Simulation summary

[HSE06 ΔSCF on r2SCAN+rVV10 geometries] hydroxylated monoclinic ZrO2(-111), with 4.5 bridging OH per nm², Br atom (bonded to Hf, and to Zr of the surface; accepting an H bond from O; one of 2 alike) of intact adsorbed HfBr4, coverage 0.75 per nm² (remark: its lab check passed, but had no case like this; a bond of the surface opens): core-level Br 3d5/2 binding energy (from the vacuum level of the adsorbate-free surface, calibrated to one measured line) = 73.75 eV
[PBEsol ΔSCF on r2SCAN+rVV10 geometries] hydroxylated MgO(111), with 13.1 bridging OH per nm², Br atom (no bond to the surface; accepting 3 H bonds from O) of reacted HBr (split into Br (with no bond to the surface) and H (on O)), coverage 1.09 per nm² (remark: its lab check passed, but had no case like this; other products may be lower): core-level Br 3d5/2 binding energy (from the vacuum level of the adsorbate-free surface, calibrated to one measured line) = 70.90 eV
[r2SCAN ΔSCF on r2SCAN+rVV10 geometries] Ru(0001), with a quarter layer of O in hcp hollows (2×2), Br atom (in Br3Ti; bonded to Ti) of reacted TiBr4 (split into Br3Ti (on O and Ru) and Br (on Ru)), coverage 0.99 per nm² (remark: its lab check passed, but had no case like this; other products may be lower): core-level Br 3d5/2 binding energy (from the Fermi level, calibrated to one measured line) = 68.20 eV
[PBEsol ΔSCF on r2SCAN+rVV10 geometries] bare TiN(100), Br atom (bonded to Ti, and to Ti of the surface; one of 4 alike) of intact adsorbed TiBr4, coverage 0.86 per nm² (remark: its lab check passed, but had no case like this): core-level Br 3d5/2 binding energy (from the Fermi level, calibrated to one measured line) = 69.42 eV
[PBEsol ΔSCF on r2SCAN+rVV10 geometries] bare Ir(111), Br atom (bonded to Si) of intact adsorbed SiBr4, coverage 0.98 per nm² (remark: its lab check passed, but had no case like this; at best metastable, as a reacted form is lower; a charge-transfer final state, so the main line may lie higher): core-level Br 3d5/2 binding energy (from the Fermi level, calibrated to one measured line) = 68.75 eV
[PBEsol ΔSCF on r2SCAN+rVV10 geometries] clean Co(0001), Br atom (bonded to 3 Co of the surface; one of 2 alike) of reacted Br2 (split into 2 × Br (on Co)), areal coverage of 1.19 per square nanometer (remark: other products may be lower): core-level Br 3d5/2 binding energy (from the Fermi level, calibrated to one measured line) = 69.09 eV
[HSE06 ΔSCF on r2SCAN+rVV10 geometries] Si(100)-(2×1), with one Br on each dimer atom, surface Br atom (bonded to In of the adsorbate; 3.0 Å above the adsorbate-free surface's top heavy atom) beside reacted InMe3 (split into C2H6BrIn (with Br from the slab, with no bond to the surface) and CH3 (on Si)), coverage 0.85 per nm² (remark: its lab check passed, but had no case like this; other products may be lower): core-level Br 3d5/2 binding energy (from the vacuum level of the adsorbate-free surface, calibrated to one measured line) = 73.37 eV
[r2SCAN ΔSCF on r2SCAN+rVV10 geometries] clean Mo(110), Br atom (in Br4Ti; bonded to Ti, and to Mo of the surface; one of 2 alike) of reacted TiBr4 (split into Br2Ti (on Mo) and 2 × Br (on Mo)), areal coverage of 0.89 per square nanometer (remark: its lab check passed, but had no case like this; other products may be lower): core-level Br 3d5/2 binding energy (from the Fermi level, calibrated to one measured line) = 69.35 eV